Calculated properties

VASP (PBEsol) run on Si with 7×10¹³ cm⁻³ B at +0.48% strain finished: dopant binding energy EB = 34.1 meV, root-mean-square radius = 3.06 nm, freeze-out temperature = 49.5 K
VASP (r2SCAN) run on cadmium-doped InP (dopant concentration 2×10¹⁶/cm³, strain +0.6%) finished: dopant binding energy EB = 42.1 meV, root-mean-square radius = 2.42 nm, freeze-out temperature = 119 K
effective-mass theory with HSE06 parameters and dopant level run on magnesium-doped GaP (dopant concentration 1.2×10¹⁶/cm³, strain +0.45%) finished: dopant binding energy EB = 45.1 meV, root-mean-square radius = 2.50 nm
VASP (PBEsol) run on Si with 1×10¹⁶ cm⁻³ Ga finished: dopant binding energy EB = 47.8 meV, root-mean-square radius = 2.51 nm
effective-mass theory with HSE06 parameters and dopant level run on GaAs (dopant: Ge, doping level: 1×10¹³/cm³, strain: −0.31%) finished: dopant binding energy EB = 29.3 meV, root-mean-square radius = 3.41 nm